Calculated properties

| formula | symmetry | system | theory | remark | formation energy E_f [eV] |
|---|---|---|---|---|---|
| Cd₃Hg₂Te₅ | Cm, monoclinic | neutral vacancy on the cadmium sublattice (site 2 of 3), 30-site supercell, all Δμ = 0 relative to the elemental phases | SOGGA | doubtful: it includes the strain energy of another functional's geometry | 2.4 |